Calculated properties

Compound	Space group	System	Functional	Remark	Result
WTeS	C2/m	sheet, 2 layers	PBE+D3(BJ)	-	conduction-band effective mass 0.55 mₑ
IrPtSi2	Pmn21	(100) surface plane, 3.5 Å film	LDA	doubtful: it includes the strain energy of another functional's geometry	surface formation energy 1.8 J m-2
ordered Si0.5Ge2.5N4	Pm	neutral point defect Va(N) (site 1 of 8), 28-atom cell, from the pure elements	PBE+D3(BJ)	doubtful: it includes the strain energy of another functional's geometry	formation energy E_f 3.5 eV
lead metastannate	R3c	-	PBEsol	-	E_f -1.5 eV per atom